Computed values

monoclinic Ti6N5 (space group C2/m) by r2SCAN => rigidity modulus 161 GPa, Young's modulus E 397 GPa
Fe2P-type zirconium(IV) oxide by r2SCAN => rigidity modulus 109 GPa, Young's modulus E 288 GPa; vs experiment: ZrO2 (baddeleyite, P21/c): shear modulus = 97 GPa; ZrO2 (phase not stated): Young's modulus = 210 GPa (approximate)
BaCrS2 (space group P4/nmm) by r2SCAN => rigidity modulus 27 GPa, Young's modulus E 69 GPa
inverse spinel cupric ferrite (space group Imma) by r²SCAN+U => rigidity modulus 67 GPa, Young's modulus E 179 GPa; vs experiment: CuFe2O4 (phase not stated): Young's modulus = 150 GPa (298 K, approximate)
cubic LiZnIn3Bi4 (space group P-43m) by r²SCAN+rVV10 => rigidity modulus 19 GPa, Young's modulus E 50 GPa
orthorhombic TiVSb (space group Pnma) by r2SCAN => rigidity modulus 59 GPa, Young's modulus E 149 GPa
Mn2AsTe (space group P-6m2) by r2SCAN => rigidity modulus 22 GPa, Young's modulus E 59 GPa
monoclinic boron arsenate (space group Cc) by r²SCAN+rVV10 => rigidity modulus 49 GPa, Young's modulus E 118 GPa
orthorhombic NdCr2Fe2Al8 (space group Fmmm) by r2SCAN => rigidity modulus 80 GPa, Young's modulus E 190 GPa
tetragonal Li2CrVO4 (space group P4122) by r²SCAN+U => rigidity modulus 88 GPa, Young's modulus E 218 GPa
B2 titanium nickelide by r2SCAN => rigidity modulus 34.5 GPa, Young's modulus E 97.2 GPa; vs experiment: Young's modulus = 83 GPa (austenite, approximate value); TiNi (phase not stated): shear modulus = 27 GPa (parent (austenite) phase)
2H-barium manganese trioxide (space group P63/mmc) by r2SCAN => rigidity modulus 29 GPa, Young's modulus E 78 GPa
monoclinic Co2Fe6VO8(PO4)3 (space group C2) by r²SCAN+U => rigidity modulus 65 GPa, Young's modulus E 169 GPa
Ti4VMoC3N3 (space group P63mc) by r2SCAN => rigidity modulus 210 GPa, Young's modulus E 512 GPa
Ba4MnTi3(BO3)8 (space group R-3c) by r²SCAN+rVV10 => rigidity modulus 42 GPa, Young's modulus E 111 GPa
monoclinic Fe7O7(OH)5 (space group Cm) by r²SCAN+U+rVV10 => rigidity modulus 32 GPa, Young's modulus E 85 GPa